Simulation summary

r2SCAN+U gives α-sodium manganese dioxide a modulus of rigidity of 70 GPa and a modulus of elasticity of 172 GPa.

r2SCAN+U gives SrCa₂MnAsF₅ in #186 a formation energy from the elements of -3.3 eV atom⁻¹.